Simulation summary

Within PET-MAD-S 1.6+D3(BJ) (machine-learned potential), a 4H-germanium(0001) slab (H-terminated 6.6 Å slab) is found to have an E_surf with the bulk solid and H₂ molecules as reference states of 0.439 J m⁻².

Within SevenNet-l3i5 (machine-learned potential), an ordered Si₀.₅Ge₀.₅(010) slab (Pmm2) (H-terminated 5.9 Å slab) is found to have an E_surf with the bulk solid and H₂ molecules as reference states of 0.298 J m⁻².